PBE gives ordered Sn0.125Si0.375Ge0.5 (Amm2) (under an applied pressure of 3 GPa) a first-shell Ge bond distance (max.) of 2.576 Å and a volumetric strain of -4.181 %.